{"compound": "(111) Cu3Pt surface", "space_group": "Pm-3m", "system": "8.6 Å slab", "method": "PBE", "work function φ [eV]": 4.97}
{"compound": "Ge4S2SeTe", "system": "neutral Ge-on-Te antisite in a sheet, 32-atom cell", "method": "PBE+rVV10L", "work function φ [eV]": 4.39}
{"compound": "(11-20) W2Ti surface", "space_group": "P-3m1", "system": "11.1 Å slab", "method": "PW91", "work function φ [eV]": 4.64}
{"compound": "TaW2Mo2", "space_group": "Fmm2", "system": "(010) surface, 9.1 Å film", "method": "PBE", "work function φ [eV]": 4.68}
{"compound": "(11-20) SnCuAuAg surface", "space_group": "P3m1", "system": "6.3 Å slab", "method": "r2SCAN", "work function φ [eV]": 4.35}
{"compound": "ReMoS4", "space_group": "Pm", "system": "2D sheet, layer number N = 1", "method": "r2SCAN+rVV10", "work function φ [eV]": 4.64}
{"compound": "PtMnS4", "space_group": "P2/m", "system": "2D sheet, 2-layer slab", "method": "LDA", "work function φ [eV]": 5.93}
{"compound": "(110) Al2AgCo surface", "space_group": "P4/mmm", "system": "6.0 Å slab", "method": "PBEsol", "work function φ [eV]": 4.79}